Computed values

Formula	Symmetry	System	Functional	Magnetic moment per atom [μ_B/atom]
RbCrTeO6	P312	at 10 GPa	PBEsol	0.11
trimanganese silicide	Pm-3n, no. 223	P = 4 GPa	PBEsol	0.38
Ag2CoGeSe4	Pmn21, no. 31	spiral magnetic structure, 90° turn angle	r2SCAN	0.00
Mn3Fe2Ni2	Imm2	at 5 GPa	HSE06	2.58
HfMnCoPt	Pmmm, no. 47	biaxial ε∥ = -0.5%, (001) plane	r2SCAN	1.00
RhCoRu2Ni2	Cm, no. 8	P = 4 GPa	PBEsol	0.32
WTi5Al2	P-4m2, no. 115	-	r²SCAN+D3(BJ)	0.27
Mn6NiAl	Pm-3, no. 200	-	r²SCAN+rVV10	2.79
IrNi5	P-62m, no. 189	-	vdW-DF-cx	0.58
L10 MnRh	-	constrained to the VRh lattice	PBEsol+SOC	1.44
Zr4TiCrN6	C2/m, no. 12	-	PBEsol	0.07
Fe5CoAl2	Pbam	on the lattice of Fe5CoGa2	LDA (VWN)	1.60